- NaSrBO3 (P21/c), neutral B vacancy, 48-atom cell: r2SCAN meta-GGA average outward breathing displacement of the defect's nearest neighbours -0.081 Å, maximum atomic displacement in the host lattice 0.229 Å
- tetragonal Ta$_3$Mo$_5$ (I4mm, No. 107), neutral vacancy on the Ta sublattice (next to 8 Mo and 6 Ta), simulation box of 32 atoms: r2SCAN meta-GGA maximum atomic displacement in the host lattice 0.150 Å
- monoclinic Ga$_4$Al$_4$N$_7$P (Cm, No. 8), neutral vacancy on the Al sublattice (site 2 of 4), 32-atom supercell, referenced to the pure elements: optB88-vdW (remark: doubtful: it includes the strain energy of another functional's geometry) ΔE$_f$ 2.56 eV
- trigonal HfMoAs (P31m, No. 157), Sn dopant on an As site (9-fold site), sublattice concentration 1/9: HSE06 hybrid DFT (remark: doubtful: it includes the strain energy of another functional's geometry) substitution energy 2.13 eV
- tetragonal PtGaSi (P4/nmm, No. 129): HSE06 hybrid DFT density of states N(E) averaged over approximately E$_F$ ± 0.4 eV 0.276 states/eV per atom
- monoclinic Fe$_2$Co$_3$Ni$_2$ (C2/m, No. 12): DFT (PBEsol) calculated bandgap 0.00 eV
- trigonal Ga$_2$TeS (P-3m1, No. 164), two-dimensional crystal, number of layers: 4: HSE06+D3 average electron effective mass 0.19 m0
- NiAl3 (Pmmm), Zn substituting for Ni, 1 in 8: r2SCAN meta-GGA (remark: doubtful) substitution energy 1.24 eV
- orthorhombic PbTi$_2$O$_5$ (Pmmn, No. 59), (100) face, 5.6 Å thick film: HSE06 hybrid DFT nearest-neighbor distance averaged over all atoms 1.858 Å, slab thickness between the outermost nuclei 4.457 Å, minimum nearest-neighbour distance 1.660 Å
- TaIrCo (P63/mmc), (10-10) surface, 11.0 Å film: HSE06 hybrid DFT density of states N(E) averaged over approximately E$_F$ ± 0.2 eV 0.360 states/eV per atom
- monoclinic Cu$_4$Zn$_8$Sn (C2/m, No. 12), Cd dopant on a Zn site (14-fold site), sublattice concentration 1/16: DFT-LDA density of states N(E) averaged over approximately E$_F$ ± 0.4 eV 0.287 states/eV per atom
- trigonal CdTiTeO$_6$ (P312, No. 149): OFR2 (remark: doubtful) hole effective mass (harmonic mean over directions) 1.847 m0
- tetragonal BaPd$_4$Ge$_4$ (I4/m, No. 87), (101) face, 8.3 Å thick film: MS-PBEl (remark: doubtful: it includes the strain energy of another functional's geometry) surface energy 0.80 J/m2
- orthorhombic HfPdSb (Pnma, No. 62), (010) face, 10.9 Å thick film: MS-PBEl (remark: doubtful: it includes the strain energy of another functional's geometry) surface energy 1.22 J/m2
- triclinic MgCd$_5$HgTe$_7$ (P1, No. 1), neutral Hg-on-Cd antisite (site 2 of 5), 28-atom supercell, referenced to the pure elements: DFT (PBEsol) ΔE$_f$ 0.50 eV
- monoclinic Ir$_3$Rh$_3$Al$_8$ (Pm, No. 6): PET-MAD-S 1.6 (machine-learned potential) G$_H$ 72.48 GPa, E$_{Hill}$ 189.4 GPa, maximum phonon frequency at Γ (simulation cell) 392.1 cm^-1, formation energy referenced to the R-3m phases of Ir$_3$Al$_4$ and Rh$_3$Al$_4$ 10.45 meV/atom, isotropic Poisson ratio (VRH) 0.306, longitudinal sound velocity v$_l$ (polycrystalline) 5.414 km s⁻¹